First-principles data

r2SCAN+SOC predicts that Bi9I2 (P21/m) (r2SCAN structure, axes b < a < c) (remark: without dispersion, so weakly bound layers or chains may lie too far apart) has a ρλ product (constant mean free path, from the direction-averaged conductivity) of 63.1 ×10⁻¹⁶ Ω m².
HSE06-D3(BJ)//r2SCAN+rVV10 gives the ligand transfer F* + SiCl4 → Cl* + SiFCl3, which hands Cl to the added Al atom (originally bonded to 5 F) on α-AlF3(01-12) with one added AlF3 unit (1.92 nm² cell) (remark: not checked against measurements) an adsorption energy E_ads prior to reaction, with negative values for exothermic adsorption of -0.67 eV, a ΔE from separated reactants to adsorbed products, prior to desorption of -0.43 eV and a ΔE (separated reactants → separated products, most stable surface structure found) of -0.21 eV.